{"formula": "chalcopyrite zinc silicon arsenide", "case": "Nb incorporated on the Zn sublattice (Nb_Zn), 10% Nb doping", "xc": "PBEsol", "total magnetization of the cell [Bohr magnetons]": 1, "maximum atom-resolved spin moment [Bohr magnetons]": 0.531}
{"formula": "HMnOCl", "sg": "Cmc2_1", "case": "Al incorporated on the Mn sublattice (Al_Mn), substitution level 1/8", "xc": "r2SCAN", "total magnetization of the cell [Bohr magnetons]": 4, "maximum atom-resolved spin moment [Bohr magnetons]": 4.378}
{"formula": "Ga3As2Sb", "sg": "R3", "case": "neutral missing Ga atom (v_Ga) (site 1 of 4), supercell of 24 atoms", "xc": "WC", "remark": "doubtful", "total magnetization of the cell [Bohr magnetons]": 0.000, "maximum atom-resolved spin moment [Bohr magnetons]": 0.000}
{"formula": "SrIr2P2", "sg": "P3_2", "case": "Fe incorporated on the Ir sublattice (Fe_Ir) (site 1 of 2), substitution level 1/18", "xc": "M06-SX", "total magnetization of the cell [Bohr magnetons]": 1, "maximum atom-resolved spin moment [Bohr magnetons]": 2.424}
{"formula": "gamma-gallium selenide", "sg": "R3m", "case": "vanadium incorporated on the Ga sublattice (site 2 of 2), 12.5% V doping", "xc": "LDA+U", "total magnetization of the cell [Bohr magnetons]": 2.031, "maximum atom-resolved spin moment [Bohr magnetons]": 2.338}
{"formula": "Ti3SiO8", "sg": "Cm", "case": "neutral Ti vacancy (5-fold site), 36-atom cell", "xc": "r2SCAN", "total magnetization of the cell [Bohr magnetons]": 4, "maximum atom-resolved spin moment [Bohr magnetons]": 1.414}
{"formula": "Mn5Fe3", "sg": "Cmmm", "case": "neutral N interstitial defect (N_i), supercell of 32 atoms", "xc": "HSE06", "remark": "doubtful: the result may owe much to the strain of another method's geometry", "total magnetization of the cell [Bohr magnetons]": 108.4, "maximum atom-resolved spin moment [Bohr magnetons]": 3.777}
{"formula": "Ga6NP2As3", "sg": "C2", "case": "neutral As interstitial, 36-atom cell", "xc": "r2SCAN", "remark": "doubtful", "total magnetization of the cell [Bohr magnetons]": 0.360, "maximum atom-resolved spin moment [Bohr magnetons]": 0.107}
{"formula": "h-tungsten trioxide", "sg": "P6_3/mcm", "case": "P incorporated on the O sublattice (P_O) (next to 1 W), substitution level 1/18", "xc": "r2SCAN", "total magnetization of the cell [Bohr magnetons]": 1, "maximum atom-resolved spin moment [Bohr magnetons]": 0.487}
{"formula": "In8Te2Se3S3", "sg": "Pm", "case": "neutral H interstitial defect (H_i), supercell of 32 atoms", "xc": "r2SCAN+rVV10", "total magnetization of the cell [Bohr magnetons]": 0.926, "maximum atom-resolved spin moment [Bohr magnetons]": 0.137}
{"formula": "Mg2CuAs2O8", "sg": "P-1", "case": "neutral missing Mg atom (v_Mg), supercell of 26 atoms", "xc": "SOGGA", "total magnetization of the cell [Bohr magnetons]": 0.000, "maximum atom-resolved spin moment [Bohr magnetons]": 0.000}
{"formula": "RbLiTe", "sg": "P4/nmm", "case": "neutral H interstitial, 48-atom cell", "xc": "r2SCAN+D3(BJ)", "total magnetization of the cell [Bohr magnetons]": 1, "maximum atom-resolved spin moment [Bohr magnetons]": 0.600}
{"formula": "Cu2ZnSnO4", "sg": "Pmm2", "case": "Mg incorporated on the Cu sublattice (Mg_Cu) (site 1 of 2), substitution level 1/8", "xc": "HSE06+D3(BJ)", "total magnetization of the cell [Bohr magnetons]": 3, "maximum atom-resolved spin moment [Bohr magnetons]": 0.724}
{"formula": "Zn3Al2Se6", "sg": "R3", "case": "Bi incorporated on the Se sublattice (Bi_Se) (site 1 of 4), substitution level 1/24", "xc": "PBEsol+U", "total magnetization of the cell [Bohr magnetons]": 0.978, "maximum atom-resolved spin moment [Bohr magnetons]": 0.331}
{"formula": "scheelite-type strontium molybdate", "sg": "I4_1/a", "case": "Y incorporated on the Mo sublattice (Y_Mo), 12.5% Y doping", "xc": "LDA", "total magnetization of the cell [Bohr magnetons]": 3, "maximum atom-resolved spin moment [Bohr magnetons]": 0.625}
{"formula": "Ca4Sn3GeN8", "sg": "R-3m", "case": "neutral missing Ca atom (v_Ca) (site 2 of 2), supercell of 32 atoms", "xc": "DD-RSH-CAM", "total magnetization of the cell [Bohr magnetons]": 2, "maximum atom-resolved spin moment [Bohr magnetons]": 0.290}
{"formula": "MgCo", "sg": "Fd-3m", "case": "neutral N interstitial defect (N_i), supercell of 24 atoms", "xc": "HSE12s", "remark": "doubtful", "total magnetization of the cell [Bohr magnetons]": 22.23}
{"formula": "Ge3N4 (germanium nitride)", "sg": "I4_1/amd", "case": "Bi incorporated on the Ge sublattice (Bi_Ge) (4-fold site), substitution level 1/12", "xc": "mBJ", "remark": "doubtful", "total magnetization of the cell [Bohr magnetons]": 0.373, "maximum atom-resolved spin moment [Bohr magnetons]": 0.071}
{"formula": "Ca4IrO6", "sg": "R-3c", "case": "Ge incorporated on the O sublattice (Ge_O), substitution level 1/24", "xc": "PBEsol", "total magnetization of the cell [Bohr magnetons]": 2, "maximum atom-resolved spin moment [Bohr magnetons]": 0.389}
{"formula": "α-cristobalite silica", "sg": "P4_12_12", "case": "Au incorporated on the Si sublattice (Au_Si), 25% Au doping", "xc": "AM05", "total magnetization of the cell [Bohr magnetons]": 1, "maximum atom-resolved spin moment [Bohr magnetons]": 0.213}
{"formula": "Sc2BiSbTe6", "case": "P incorporated on the Te sublattice (P_Te) (site 1 of 6) in a sheet, substitution level 1/12", "xc": "r2SCAN", "remark": "doubtful", "total magnetization of the cell [Bohr magnetons]": 1}
{"formula": "CdIn2O4 (cadmium indate)", "sg": "I4_1/amd", "case": "vanadium incorporated on the Cd sublattice, substitution level 1/4", "xc": "PBEsol", "remark": "doubtful: the moment doesn't fit the electron count, so bands are partly filled on this k-mesh", "total magnetization of the cell [Bohr magnetons]": 1.889, "maximum atom-resolved spin moment [Bohr magnetons]": 1.455}
{"formula": "MgBi2O4", "sg": "C2/m", "case": "As incorporated on the O sublattice (As_O) (next to 1 Bi and 2 Mg), substitution level 1/16", "xc": "r2SCAN", "total magnetization of the cell [Bohr magnetons]": 1, "maximum atom-resolved spin moment [Bohr magnetons]": 0.503}
{"formula": "CaO (calcium oxide)", "case": "Ge incorporated on the O sublattice (Ge_O), 6.25% Ge doping", "xc": "TM", "total magnetization of the cell [Bohr magnetons]": 2, "maximum atom-resolved spin moment [Bohr magnetons]": 0.699}
{"formula": "LT-TiPtGe", "case": "Mo incorporated on the Ti sublattice (Mo_Ti), substitution level 1/8", "xc": "PBEsol+SOC", "remark": "doubtful: the moment doesn't fit the electron count, so bands are partly filled on this k-mesh", "total magnetization of the cell [Bohr magnetons]": 1.768, "maximum atom-resolved spin moment [Bohr magnetons]": 1.081, "max. abs. orbital moment on a single atom [Bohr magnetons]": 0.004}
{"formula": "Rb2CoI4", "sg": "P21/m", "case": "neutral I vacancy (site 1 of 3), 28-atom cell", "xc": "PBEsol+SOC", "total magnetization of the cell [Bohr magnetons]": 10.9, "maximum atom-resolved spin moment [Bohr magnetons]": 2.232, "max. abs. orbital moment on a single atom [Bohr magnetons]": 0.262}
{"formula": "Mg2SeTe", "sg": "R3m", "case": "Bi incorporated on the Se sublattice (Bi_Se), substitution level 1/16", "xc": "optPBE-vdW", "total magnetization of the cell [Bohr magnetons]": 1.002, "maximum atom-resolved spin moment [Bohr magnetons]": 0.299}
{"formula": "Rb3NaBe2F8", "sg": "P-3m1", "case": "neutral Rb vacancy (12-fold site), 28-atom cell", "xc": "r2SCAN+D4", "total magnetization of the cell [Bohr magnetons]": 1, "maximum atom-resolved spin moment [Bohr magnetons]": 0.187}
{"formula": "Rb3Mn2Br7", "sg": "I4/mmm", "case": "neutral missing Rb atom (v_Rb) (12-fold site), supercell of 24 atoms", "xc": "r2SCAN+rVV10", "remark": "not the ground state", "total magnetization of the cell [Bohr magnetons]": 19, "maximum atom-resolved spin moment [Bohr magnetons]": 4.480}
{"formula": "Rb2YScSe4", "sg": "P2/m", "case": "Zr incorporated on the Sc sublattice (Zr_Sc), substitution level 1/4", "xc": "r2SCAN", "total magnetization of the cell [Bohr magnetons]": 1, "maximum atom-resolved spin moment [Bohr magnetons]": 0.519}
{"formula": "Ag3TaSSe3", "sg": "R3m", "case": "Pb incorporated on the Ag sublattice (Pb_Ag), substitution level 1/12", "xc": "r2SCAN+rVV10", "total magnetization of the cell [Bohr magnetons]": 1, "maximum atom-resolved spin moment [Bohr magnetons]": 0.218}
{"formula": "FeB (iron monoboride)", "sg": "Cmcm", "case": "Co incorporated on the Fe sublattice (Co_Fe), substitution level 1/12", "xc": "LDA", "remark": "doubtful: the result may owe much to the strain of another method's geometry", "total magnetization of the cell [Bohr magnetons]": 18.11, "maximum atom-resolved spin moment [Bohr magnetons]": 1.755}